Task: estimate the ωB97M-V//ωB97X-D3(BJ) result for the gas-phase reaction Mo(CO)2(NO)⁻ → Mo(CO)2⁻ + NO (remark: not checked against measurements; unsure, as CCSD(T) disagrees; the double hybrid and the other functionals disagree).
Answer: dissociation energy (T = 0 K) 2.93 eV

Task: estimate the r²SCAN+rVV10 result for a freestanding (101)-oriented Hf$_{0.5}$Zr$_{0.5}$O$_2$ thin film 8 cation layers thick, cut from the ferroelectric orthorhombic Pca2_1 phase (spontaneous polarization along c, Hf/Zr/Hf/Zr plane sequence, 1 H$_2$O/37 Å² adsorbed on each face, 1 H⁺/37 Å² shifted from the + face to the − face) (remark: not checked against measurements).
Answer: vertical distance from cation layer 1 to cation layer 2, counted from the surface with positive bound charge 1.648 Å, vertical distance from cation layer 2 to cation layer 3, counted from the surface with positive bound charge 1.839 Å, vertical distance from cation layer 3 to cation layer 4, counted from the surface with positive bound charge 1.827 Å, vertical distance from cation layer 4 to cation layer 5, counted from the surface with positive bound charge 1.813 Å, vertical distance from cation layer 5 to cation layer 6, counted from the surface with positive bound charge 1.799 Å and vertical distance from cation layer 6 to cation layer 7, counted from the surface with positive bound charge 1.856 Å

Q: What does PBEsol + spin-orbit coupling + Landauer transport give for the S-doped Σ9 (221)[1-10] symmetric tilt grain boundary in fcc Ir (substitutional at Ir site, 1.13 solute atoms/nm²) (remark: the same calculation in r2SCAN missed its lab check on pure metals' clean boundaries; may not be converged)?
A: The excess specific resistance relative to the clean boundary is 0.036 fΩ m², the specific resistance (resistance × area) is 0.708 fΩ m², the average electron reflection coefficient is 57.0 % and the areal Landauer conductance is 0.8053 ×10¹⁵ S/m².

Q: What does RPBE//rev-vdW-DF2 give for the surface reaction COOH_ads → CO$_2$_ads + H_ads on single-crystal Pt(111) (remark: not checked against measurements)?
A: The ΔE$_{rxn}$ (species adsorbed separately) is -0.40 eV.

Q: What does LDA on r²SCAN+rVV10 geometries give for a short-circuited Ni(111)/Hf$_{0.5}$Zr$_{0.5}$O$_2$(111)/Ni(111) capacitor with the film in the ferroelectric Pca2_1 phase (single-domain ordered-alloy film of 6 cation layers, abrupt interfaces, fcc-Ni coherently strained to the film, cubic fluorite as the polarization reference) (remark: not checked against measurements)?
A: The E$_⊥$ in the film (normal to the film plane, negative if opposing P) is 0.2 MV/cm.

Q: What does r²SCAN+rVV10 give for wurtzite AlN with 8.33% Zn and 8.33% Hf on the cation sublattice (film orientation (0001), +1% biaxial strain, single quasi-random Al$_{40}$Zn$_4$Hf$_4$N$_{48}$ supercell, mono-domain) (remark: not checked against measurements)?
A: The piezoelectric tensor component e$_{33}$ is 1.98 C/m2, the piezoelectric tensor component e$_{31}$ is -0.60 C/m2, the piezoelectric tensor component e$_{15}$ is -0.24 C/m2 and the clamped-film piezoelectric coefficient e$_{31}$,f is -1.37 C/m2.

Task: estimate the LAK result for zirconium tritelluride in P2$_1$/m (DFT-r2SCAN optimised structure, b$_0$ < a$_0$ < c$_0$) (remark: without dispersion, so weakly bound layers or chains may lie too far apart).
Answer: mean Fermi velocity v$_F$ 5.16 ×10⁵ m/s

Q: What does CCSD(T)//ωB97X-D3(BJ) give for gaseous InCl(NEtMe) (name: chloro(ethylmethylamido)indium) (remark: not checked against measurements)?
A: The first vertical ionization energy is 8.51 eV, the vertical EA is 1.49 eV, the EA_adiab is 2.60 eV and the anion VDE is 3.15 eV.